First-principles data

monoclinic HfO2 (space group P21/c), In on Hf's site next to Y on Hf's site; r2SCAN meta-GGA (remark: the host may rearrange around In_Hf–Y_Hf(0)); metastable trap level E_t − E_v (0/−) 0.45 eV
CoCu2O2S2Sr2 (space group I4/mmm, #139), (103) slab, terminated by a half-occupied layer of OS2 over Cu, from the bulk band edges; HSE06 hybrid DFT; electron affinity χ 2.29 eV